First-principles data

r2SCAN gives the sodium nickel oxide Na₂NiO₂ (Immm) ((100) plane strained biaxially by -1.5%) a d_max from Na to its first coordination shell of 2.275 Å and an out-of-plane strain normal to (100) of 0.437 %. PBEsol predicts that Na₂FeC₅N₆H₄O₃ (Pnnm) has a d_max from Na to its first coordination shell of 2.526 Å. r2SCAN gives UBa₂Na₂O₂S₄ (P1̄) ((001) plane strained biaxially by +3%) a d_max from Na to its first coordination shell of 2.497 Å. r2SCAN predicts that Ca₆LiNa₂N₃Se₃ (C2/m) ((100) plane strained biaxially by +1.5%) has a d_max from Na to its first coordination shell of 2.332 Å and an out-of-plane strain normal to (100) of -0.794 %. HSE06 gives SnHgNa₂S₂Te₂ (Fmm2) (ε_[001] = +1.5%, uniaxial) a d_max from Na to its first coordination shell of 2.745 Å. r2SCAN predicts that Na6CdSn2 (C2/m) (at 2 GPa) has a d_max from Na to its first coordination shell of 3.779 Å and a relative volume change of -9.085 %. HSE06 predicts that the sodium gold gallium fluoride Na₂AuGaF₆ (C2/m) ((100) plane strained biaxially by -1%) has a d_max from Na to its first coordination shell of 2.445 Å and an out-of-plane strain normal to (100) of 0.504 %. r2SCAN gives the sodium silver tantalum nitride NaAgTa₂N₄ (P1) a d_max from Na to its first coordination shell of 2.441 Å. r2SCAN gives O'3-sodium nickel oxide (C2/m) ((001) plane strained biaxially by +1.5%) a d_max from Na to its first coordination shell of 2.355 Å and an out-of-plane strain normal to (001) of -0.890 %.